[DD-RSH-CAM] Rb₂ThF₆ (rubidium thorium fluoride) (P6̄2m), interstitial H (Hᵢ): (1-/1+) level relative to the valence band maximum = 8.86 eV, (1-/1+) level's depth below the conduction band minimum = 3.81 eV
[r2SCAN+rVV10] Cu2Ga2Te3S (C2), (11-1) surface, ending in CuGaTeS over GaTe, from the bulk band edges: ionisation energy = 4.93 eV